Q: What does HSE12s give for the HfZrCSb(11-20) surface (space group P-3m1, No. 164) (film 5.1 angstroms in thickness) (remark: doubtful: it includes the strain energy of another functional's geometry)?
A: The surface formation energy is 1.87 J/m^2.

Q: What does GGA-PBEsol give for the Fe6AlSi5(001) surface (space group Immm, No. 71) (film 11.7 angstroms in thickness)?
A: The mean NN distance is 2.361 Å, the slab thickness between the outermost nuclei is 9.939 Å and the closest atom–atom distance is 2.345 Å.

Q: What does GGA-PBEsol give for the neutral Ni_{Ru} defect in RuCoNiAl (space group I-4m2, No. 119) (32-atom cell, chemical potentials of the pure elements)?
A: The formation energy is -0.61 eV.

Task: estimate the HSE result for the neutral In_{La} defect in LaInAl (space group Pnma, No. 62) (24-atom simulation cell).
Answer: average DOS within approximately ±0.4 eV of the Fermi level 0.513 states/eV per atom

Task: estimate the r²SCAN result for Pt substituting for Cu (site 2 of 3) in Y6PdCu5 (space group Cmmm) (1 in 15).
Answer: average DOS within approximately ±0.4 eV of the Fermi level 0.620 states/eV per atom

Task: estimate the OFR2 result for the Cd_{Ga} defect in TlSe-type InGaTe2 (1 in every 8 substituted).
Answer: calculated gap between the highest occupied and lowest unoccupied levels 0.000 eV

Task: estimate the r²SCAN result for ErAg2In (space group Fm-3m).
Answer: average DOS within approximately ±0.2 eV of the Fermi level 1.625 states/eV per atom, spin polarization near the Fermi level -79.09 % and largest atomic spin magnetic moment 2.853 Bohr magnetons

Q: What does GGA-PBEsol give for Np2Pt2In (space group P4/mbm, No. 127) (remark: not the ground state)?
A: The net magnetization is 1.47 μB/atom.

Q: What does HSE12 give for the (001) facet of silver nickelate (AgNiO2) (space group C2/c, No. 15) (film 5.0 angstroms in thickness)?
A: The largest atomic spin magnetic moment is 1.033 Bohr magnetons.

Task: estimate the r²SCAN result for the (11-20) surface of Y4RuCu2Zn (space group R-3m) (7.3 Å film).
Answer: calculated band gap 0.00 eV

Task: estimate the GGA-PBEsol result for Hf3NbCo2 (space group P4/mmm).
Answer: lattice parameter a 3.162 Å, c 9.862 Å, mass density 12.57 g/cm3, mean NN distance 2.738 Å and average distance d_avg from Hf to the 14 nearest atoms 2.961 Å

Q: What does MACE-MPA-0 (machine-learned potential) give for the In3N2P(100) surface (space group Imm2, No. 44) (film 5.6 angstroms in thickness)?
A: The surface formation energy is 0.82 J/m^2.

Task: estimate the PBEsol+D3(BJ) result for the neutral Vac_{Cu} defect in AuCu3 (space group P63/mmc, No. 194) (24-atom simulation cell).
Answer: average DOS within approximately ±0.4 eV of the Fermi level 0.315 states/eV per atom

Q: What does optPBE-vdW give for Ti12FeCo3 (space group C2/m, No. 12) (remark: doubtful: it includes the strain energy of another functional's geometry)?
A: The ΔHf is -0.20 eV/atom.

Task: estimate the PET-OMat-S (machine-learned potential) result for the neutral Vac_{Pd} defect in YPd2Zn4 (space group P42/mnm, No. 136) (28-atom cell, chemical potentials of the pure elements).
Answer: formation energy 1.63 eV

Task: estimate the r²SCAN result for Zr substituting for Sc (site 2 of 2) in Sc2AlN3 (space group Pmmn) (1 in 16).
Answer: lattice parameter a 3.062 Å, b-axis length 4.428 Å, c 9.215 Å, average distance from the dopant site to its 6 nearest neighbors 2.204 Å and relative change in volume per atom 0.318 %

Q: What does r²SCAN+SOC give for the (11-20) surface of PdAuSnSb (space group P3m1) (6.3 Å film)?
A: The calculated band gap is 0.00 eV.

Task: estimate the vdW-DF3-opt2 result for the Hf4VC5(110) surface (space group I4/mmm, No. 139) (film 9.1 angstroms in thickness) (remark: doubtful: it includes the strain energy of another functional's geometry).
Answer: surface formation energy 1.82 J/m^2

Task: estimate the PET-MAD-S 1.6+D3(BJ) (machine-learned potential) result for In3PAsSb (space group Pm, No. 6).
Answer: bulk elastic modulus 55 GPa

Q: What does PET-MAD-S 1.6 (machine-learned potential) give for the neutral Si_{i} defect in Sc2SiS (space group Cmcm, No. 63) (32-atom cell, chemical potentials of the pure elements)?
A: The formation energy is 4.17 eV.

Task: estimate the HSE result for GeHfBr6 (space group C2/m).
Answer: calculated band gap 3.12 eV

Q: What does r²SCAN give for Ag8InGaSn2Sb4 (space group Fmm2, No. 42)?
A: The average DOS within approximately ±0.4 eV of the Fermi level is 0.313 states/eV per atom.

Q: What does r²SCAN+SOC give for the Ga_{Al} defect in TiRuRhAl (space group F-43m, No. 216) (1 in every 8 substituted)?
A: The substitution energy is 0.61 eV.

Q: What does HSE03 give for 1T-niobium disulphide?
A: The average DOS within approximately ±0.4 eV of the Fermi level is 0.472 states/eV per atom.